Simulation summary

compound & space group & theory & formation energy [eV per atom] \\
\hline
CdScRhPt & F-43m & GGA-PBEsol & -0.7 \\
Zn2HgCdS4 & No. 6 & HSE & -0.7 \\